With HSE06, we obtain for rhombohedral Cs₂CoU₃O₁₂ (R3̄m, rhombohedral) a calculated least direct gap of 2.34 eV and a calculated band gap with spin-orbit coupling of 1.94 eV.
With r²SCAN, we obtain for tetragonal ScPt₆Sb (P4/mmm, tetragonal) a nearest neighbours (Pt–Pt) of 2.81 Å, a nearest neighbours (Sc–Pt) of 2.81 Å and a nearest neighbours (Pt–Sb) of 2.83 Å.
With r2SCAN+rVV10, we obtain for monoclinic RbPb₃Br₇ (C2/m, monoclinic) a distance to the next valence band of 0.11 eV.
With r2SCAN+U, we obtain for orthorhombic KYbFeO₃ (Cmcm, orthorhombic) an effective density of valence states at 300 K of 5.2e+20 per cm³, a distance to the next valence band of its spin of 0.00 eV and a distance to the valence top of the other spin of 0.06 eV.
Calculations on monoclinic MnNbVO₆ (P2₁/m, monoclinic) with r2SCAN+U shifted to the HSE06 gap yield a refractive index at 589 nm (along a) of 2.35, a refractive index at 589 nm (along b) of 2.36 and a refractive index at 589 nm (perpendicular to the ab plane) of 2.62.
With r²SCAN, we obtain for orthorhombic Mg₃Hf₂In₃ (Pmmm, orthorhombic) a resistivity times mean free path along worst axis of 21.8 ×10⁻¹⁶ Ω m².
Calculations on cubic WFe₄Al (F4̄3m, cubic) with r²SCAN yield a calculated band gap of 0.00 eV.
With r²SCAN, we obtain for tetragonal Ti₂RhAl (I4/mmm, tetragonal) a volume of 15.3 Å³/atom.